First-principles data

Y2Ni2O5 in Pmc21 was studied in r²SCAN+U, where its ΔEf equals -2.65 eV/atom.